adsorbate-free Cu (100) facet, surface Cu atom (bonded to 8 Cu, and to C of the adsorbate; 0.1 Å above the adsorbate-free surface's top heavy atom; one of 2 alike) beside the adsorbed product of the step AlMe3 → AlMe2* + Me*, adsorbed at an areal density of 0.99/nm²
functional: r²SCAN on r²SCAN+rVV10 geometries
remark: the product may have lower forms
Bader atomic charge q(Cu) in the electronic ground state: 0.16 e
final-state Bader charge of Cu, including the core-hole charge: 0.65 e
range of initial-state Cu 2p3/2 core-level shifts among like atoms (max − min): 0.14 eV